We ran PBE0@PBE on the (10-10) surface plane of layered hexagonal AlN (14.3 Å film) and found that its theoretical band gap Eg is 3.76 eV. In experiments on bulk AlN (adamantine, P63mc), the band gap is 6.2 eV (300 K).
We ran HSEsol on a 2D sheet of SnTiZrHfS8 and found that its theoretical band gap Eg is 1.45 eV.
When Zr2HgCdP3Cl3 (Cm) is calculated with HSE06@PBE, the theoretical band gap Eg is 1.11 eV.
We ran DFT-PBE on a sheet of BAs (P63/mmc) (3 layers) (remark: doubtful: the gap is so narrow that the bands may be crossed or inverted) and found that its theoretical band gap Eg is 0.05 eV. In experiments on bulk BAs (zincblende, F-43m), the band gap is 1.82 eV.